Simulation summary

formula; space group; system; theory; remark; result
LuPt; #62; r2SCAN structure, axes b < c < a; r2SCAN+SOC; -; "ballistic conductance per area (across the (001) plane) 0.350 ×10¹⁵ S/m²; ballistic conductance per area (across the (100) plane) 0.445 ×10¹⁵ S/m²; ballistic conductance per area (across the (010) plane) 0.523 ×10¹⁵ S/m²; ballistic conductance per area (across the (110) plane) 0.508 ×10¹⁵ S/m²; ballistic conductance per area (across the (101) plane) 0.385 ×10¹⁵ S/m²; ballistic conductance per area (across the (011) plane) 0.451 ×10¹⁵ S/m²"
NiAs-type rhodium monotelluride; -; -; r2SCAN+SOC; not checked against measurements; "ballistic conductance per area (across the (0001) plane) 0.835 ×10¹⁵ S/m²; ballistic conductance per area (across the (10-10) plane) 0.626 ×10¹⁵ S/m²; ballistic conductance per area (across the (11-20) plane) 0.641 ×10¹⁵ S/m²; ballistic conductance per area (across the (10-11) plane) 0.672 ×10¹⁵ S/m²; ballistic conductance per area (mean over all planes) 0.685 ×10¹⁵ S/m²"
SrPtIn2; #63; r2SCAN structure, axes a < c < b; DFT-PBEsol; -; "ballistic conductance per area (across the (001) plane) 0.477 ×10¹⁵ S/m²; ballistic conductance per area (across the (100) plane) 0.421 ×10¹⁵ S/m²; ballistic conductance per area (across the (010) plane) 0.330 ×10¹⁵ S/m²; ballistic conductance per area (across the (110) plane) 0.411 ×10¹⁵ S/m²; ballistic conductance per area (across the (101) plane) 0.427 ×10¹⁵ S/m²; ballistic conductance per area (across the (011) plane) 0.455 ×10¹⁵ S/m²"
hcp Ca; P63/mmc; -; RPBE; not checked against measurements; "ballistic conductance per area (across the (0001) plane) 0.449 ×10¹⁵ S/m²; ballistic conductance per area (across the (10-10) plane) 0.362 ×10¹⁵ S/m²; ballistic conductance per area (across the (11-20) plane) 0.369 ×10¹⁵ S/m²; ballistic conductance per area (across the (10-11) plane) 0.403 ×10¹⁵ S/m²; ballistic conductance per area (mean over all planes) 0.407 ×10¹⁵ S/m²"
HfRh3B; #221; r2SCAN structure; DFT-r2SCAN; "its Fermi surface is small, so slight doping could change this greatly; it has a gap, or nearly one, in some functional, so may be no metal"; "ballistic conductance per area (across the (001) plane) 0.0116 ×10¹⁵ S/m²; ballistic conductance per area (across the (110) plane) 0.0116 ×10¹⁵ S/m²; ballistic conductance per area (across the (111) plane) 0.0115 ×10¹⁵ S/m²"
Y3WB7; #63; r2SCAN structure, axes a < c < b; DFT-HSE06; -; "ballistic conductance per area (across the (001) plane) 0.0845 ×10¹⁵ S/m²; ballistic conductance per area (across the (100) plane) 0.113 ×10¹⁵ S/m²; ballistic conductance per area (across the (010) plane) 0.0843 ×10¹⁵ S/m²; ballistic conductance per area (across the (110) plane) 0.113 ×10¹⁵ S/m²; ballistic conductance per area (across the (101) plane) 0.112 ×10¹⁵ S/m²; ballistic conductance per area (across the (011) plane) 0.0865 ×10¹⁵ S/m²"
TiP-type HfAs; #194; r2SCAN structure; DFT-r2SCAN; -; "ballistic conductance per area (across the (0001) plane) 0.216 ×10¹⁵ S/m²; ballistic conductance per area (across the (10-10) plane) 0.299 ×10¹⁵ S/m²; ballistic conductance per area (across the (11-20) plane) 0.305 ×10¹⁵ S/m²; ballistic conductance per area (across the (10-11) plane) 0.294 ×10¹⁵ S/m²"
Rb2Au3Tl; Pmma; r2SCAN structure, axes a < b < c; DFT-r2SCAN; -; "ballistic conductance per area (across the (001) plane) 0.0616 ×10¹⁵ S/m²; ballistic conductance per area (across the (100) plane) 0.0936 ×10¹⁵ S/m²; ballistic conductance per area (across the (010) plane) 0.0586 ×10¹⁵ S/m²; ballistic conductance per area (across the (110) plane) 0.0856 ×10¹⁵ S/m²; ballistic conductance per area (across the (101) plane) 0.0871 ×10¹⁵ S/m²; ballistic conductance per area (across the (011) plane) 0.0581 ×10¹⁵ S/m²"
B2 ScAl; #221; r2SCAN structure; DFT-HSE06; -; "ballistic conductance per area (across the (001) plane) 0.379 ×10¹⁵ S/m²; ballistic conductance per area (across the (110) plane) 0.387 ×10¹⁵ S/m²; ballistic conductance per area (across the (111) plane) 0.381 ×10¹⁵ S/m²"
La2NiGa10; #139; r2SCAN structure; DFT-HSE06; -; "ballistic conductance per area (across the (001) plane) 0.144 ×10¹⁵ S/m²; ballistic conductance per area (across the (100) plane) 0.319 ×10¹⁵ S/m²; ballistic conductance per area (across the (110) plane) 0.302 ×10¹⁵ S/m²; ballistic conductance per area (across the (101) plane) 0.317 ×10¹⁵ S/m²; ballistic conductance per area (across the (111) plane) 0.301 ×10¹⁵ S/m²"
IrCuAl2; #67; r2SCAN structure, axes a < c < b; DFT-r2SCAN; -; "ballistic conductance per area (across the (001) plane) 0.0614 ×10¹⁵ S/m²; ballistic conductance per area (across the (100) plane) 0.111 ×10¹⁵ S/m²; ballistic conductance per area (across the (010) plane) 0.0984 ×10¹⁵ S/m²; ballistic conductance per area (across the (110) plane) 0.115 ×10¹⁵ S/m²; ballistic conductance per area (across the (101) plane) 0.104 ×10¹⁵ S/m²; ballistic conductance per area (across the (011) plane) 0.0778 ×10¹⁵ S/m²"
Hf2Al3; #43; r2SCAN structure, axes c < a < b; DFT-r2SCAN; -; "ballistic conductance per area (across the (001) plane) 0.496 ×10¹⁵ S/m²; ballistic conductance per area (across the (100) plane) 0.383 ×10¹⁵ S/m²; ballistic conductance per area (across the (010) plane) 0.332 ×10¹⁵ S/m²; ballistic conductance per area (across the (110) plane) 0.359 ×10¹⁵ S/m²; ballistic conductance per area (across the (101) plane) 0.462 ×10¹⁵ S/m²; ballistic conductance per area (across the (011) plane) 0.474 ×10¹⁵ S/m²"
BaIn; Cmcm; r2SCAN structure, axes c < a < b; DFT-HSE06; -; "ballistic conductance per area (across the (001) plane) 0.123 ×10¹⁵ S/m²; ballistic conductance per area (across the (100) plane) 0.115 ×10¹⁵ S/m²; ballistic conductance per area (across the (010) plane) 0.104 ×10¹⁵ S/m²; ballistic conductance per area (across the (110) plane) 0.118 ×10¹⁵ S/m²; ballistic conductance per area (across the (101) plane) 0.129 ×10¹⁵ S/m²; ballistic conductance per area (across the (011) plane) 0.123 ×10¹⁵ S/m²"
L12 ScIr3; #221; -; LAK; not checked against measurements; "ballistic conductance per area (across the (001) plane) 1.19 ×10¹⁵ S/m²; ballistic conductance per area (across the (110) plane) 1.18 ×10¹⁵ S/m²; ballistic conductance per area (across the (111) plane) 1.17 ×10¹⁵ S/m²; ballistic conductance per area (mean over all planes) 1.18 ×10¹⁵ S/m²"
Ir2ZnB2; I4/mmm; r2SCAN structure; DFT-HSE06; -; "ballistic conductance per area (across the (001) plane) 0.0664 ×10¹⁵ S/m²; ballistic conductance per area (across the (100) plane) 0.204 ×10¹⁵ S/m²; ballistic conductance per area (across the (110) plane) 0.211 ×10¹⁵ S/m²; ballistic conductance per area (across the (101) plane) 0.198 ×10¹⁵ S/m²; ballistic conductance per area (across the (111) plane) 0.209 ×10¹⁵ S/m²"
LuAlB4; Pbam; r2SCAN structure, axes c < a < b; r2SCAN+SOC; -; ballistic conductance per area (across the (111) plane) 0.409 ×10¹⁵ S/m²
Li2RhIn; #216; r2SCAN structure; DFT-HSE06; -; "ballistic conductance per area (across the (001) plane) 0.736 ×10¹⁵ S/m²; ballistic conductance per area (across the (110) plane) 0.688 ×10¹⁵ S/m²; ballistic conductance per area (across the (111) plane) 0.696 ×10¹⁵ S/m²"
barium titanium selenide (BaTiSe3); #194; r2SCAN structure; DFT-HSE06; "without dispersion, so weakly bound layers or chains may lie too far apart; its Fermi surface is small, so slight doping could change this greatly; this method found a gap on its coarse mesh, which may be false"; "ballistic conductance per area (across the (0001) plane) 0.0208 ×10¹⁵ S/m²; ballistic conductance per area (across the (10-10) plane) 0.0183 ×10¹⁵ S/m²; ballistic conductance per area (across the (11-20) plane) 0.0186 ×10¹⁵ S/m²; ballistic conductance per area (across the (10-11) plane) 0.0191 ×10¹⁵ S/m²"
SrZn11; I41/amd; r2SCAN structure; LAK; -; "ballistic conductance per area (across the (001) plane) 0.268 ×10¹⁵ S/m²; ballistic conductance per area (across the (100) plane) 0.310 ×10¹⁵ S/m²; ballistic conductance per area (across the (110) plane) 0.304 ×10¹⁵ S/m²; ballistic conductance per area (across the (101) plane) 0.295 ×10¹⁵ S/m²; ballistic conductance per area (across the (111) plane) 0.304 ×10¹⁵ S/m²"
LaNiIn4; #63; r2SCAN structure, axes a < c < b; DFT-r2SCAN; -; ballistic conductance per area (across the (111) plane) 0.424 ×10¹⁵ S/m²
α-ThSi2-type lanthanum disilicide; #141; r2SCAN structure; DFT-r2SCAN; -; "ballistic conductance per area (across the (001) plane) 0.498 ×10¹⁵ S/m²; ballistic conductance per area (across the (100) plane) 0.533 ×10¹⁵ S/m²; ballistic conductance per area (across the (110) plane) 0.539 ×10¹⁵ S/m²; ballistic conductance per area (across the (101) plane) 0.522 ×10¹⁵ S/m²; ballistic conductance per area (across the (111) plane) 0.538 ×10¹⁵ S/m²"
hexagonal ditantalum nitride; #162; r2SCAN structure; DFT-PBEsol; -; "ballistic conductance per area (across the (0001) plane) 0.630 ×10¹⁵ S/m²; ballistic conductance per area (across the (10-10) plane) 0.368 ×10¹⁵ S/m²; ballistic conductance per area (across the (11-20) plane) 0.378 ×10¹⁵ S/m²; ballistic conductance per area (across the (10-11) plane) 0.498 ×10¹⁵ S/m²"
Na2Au; #140; r2SCAN structure; LAK; -; "ballistic conductance per area (across the (001) plane) 0.668 ×10¹⁵ S/m²; ballistic conductance per area (across the (100) plane) 0.353 ×10¹⁵ S/m²; ballistic conductance per area (across the (110) plane) 0.316 ×10¹⁵ S/m²; ballistic conductance per area (across the (101) plane) 0.582 ×10¹⁵ S/m²; ballistic conductance per area (across the (111) plane) 0.536 ×10¹⁵ S/m²"
CaPtIn; #62; r2SCAN structure, axes b < a < c; DFT-HSE06; -; "ballistic conductance per area (across the (001) plane) 0.360 ×10¹⁵ S/m²; ballistic conductance per area (across the (100) plane) 0.402 ×10¹⁵ S/m²; ballistic conductance per area (across the (010) plane) 0.542 ×10¹⁵ S/m²; ballistic conductance per area (across the (110) plane) 0.535 ×10¹⁵ S/m²; ballistic conductance per area (across the (101) plane) 0.393 ×10¹⁵ S/m²; ballistic conductance per area (across the (011) plane) 0.517 ×10¹⁵ S/m²"
HfRe2; P63/mmc; r2SCAN structure; r2SCAN+SOC; -; "ballistic conductance per area (across the (0001) plane) 0.551 ×10¹⁵ S/m²; ballistic conductance per area (across the (10-10) plane) 0.524 ×10¹⁵ S/m²; ballistic conductance per area (across the (11-20) plane) 0.537 ×10¹⁵ S/m²; ballistic conductance per area (across the (10-11) plane) 0.546 ×10¹⁵ S/m²"
RbAu4In6; #187; r2SCAN structure; DFT-HSE06; -; "ballistic conductance per area (across the (0001) plane) 0.518 ×10¹⁵ S/m²; ballistic conductance per area (across the (10-10) plane) 0.361 ×10¹⁵ S/m²; ballistic conductance per area (across the (11-20) plane) 0.367 ×10¹⁵ S/m²; ballistic conductance per area (across the (10-11) plane) 0.490 ×10¹⁵ S/m²"
Li3Pd; Fm-3m; r2SCAN structure; DFT-HSE06; -; "ballistic conductance per area (across the (001) plane) 0.588 ×10¹⁵ S/m²; ballistic conductance per area (across the (110) plane) 0.539 ×10¹⁵ S/m²; ballistic conductance per area (across the (111) plane) 0.576 ×10¹⁵ S/m²"
Ba7Al4Ge9; #42; r2SCAN structure, axes c < a < b; DFT-PBEsol; -; "ballistic conductance per area (across the (001) plane) 0.185 ×10¹⁵ S/m²; ballistic conductance per area (across the (100) plane) 0.0782 ×10¹⁵ S/m²; ballistic conductance per area (across the (010) plane) 0.0857 ×10¹⁵ S/m²; ballistic conductance per area (across the (110) plane) 0.0837 ×10¹⁵ S/m²; ballistic conductance per area (across the (101) plane) 0.153 ×10¹⁵ S/m²; ballistic conductance per area (across the (011) plane) 0.178 ×10¹⁵ S/m²"
NaZn4Sb3; P63/mmc; r2SCAN structure; DFT-r2SCAN; "its Fermi surface is small, so slight doping could change this greatly; it has a gap, or nearly one, in some functional, so may be no metal"; "ballistic conductance per area (across the (0001) plane) 0.00731 ×10¹⁵ S/m²; ballistic conductance per area (across the (10-10) plane) 0.0230 ×10¹⁵ S/m²; ballistic conductance per area (across the (11-20) plane) 0.0234 ×10¹⁵ S/m²; ballistic conductance per area (across the (10-11) plane) 0.0228 ×10¹⁵ S/m²"
Ti2Rh; #139; r2SCAN structure; DFT-HSE06; -; "ballistic conductance per area (across the (001) plane) 0.367 ×10¹⁵ S/m²; ballistic conductance per area (across the (100) plane) 0.570 ×10¹⁵ S/m²; ballistic conductance per area (across the (110) plane) 0.493 ×10¹⁵ S/m²; ballistic conductance per area (across the (101) plane) 0.549 ×10¹⁵ S/m²; ballistic conductance per area (across the (111) plane) 0.495 ×10¹⁵ S/m²"
Ca2Pd3Ge; #166; -; TASK; not checked against measurements; "ballistic conductance per area (across the (0001) plane) 0.440 ×10¹⁵ S/m²; ballistic conductance per area (across the (10-10) plane) 0.315 ×10¹⁵ S/m²; ballistic conductance per area (across the (11-20) plane) 0.318 ×10¹⁵ S/m²; ballistic conductance per area (across the (10-11) plane) 0.332 ×10¹⁵ S/m²; ballistic conductance per area (mean over all planes) 0.369 ×10¹⁵ S/m²"
molybdenum phosphide (MoP); #187; r2SCAN structure; DFT-PBEsol; -; "ballistic conductance per area (across the (0001) plane) 0.754 ×10¹⁵ S/m²; ballistic conductance per area (across the (10-10) plane) 0.612 ×10¹⁵ S/m²; ballistic conductance per area (across the (11-20) plane) 0.620 ×10¹⁵ S/m²; ballistic conductance per area (across the (10-11) plane) 0.701 ×10¹⁵ S/m²"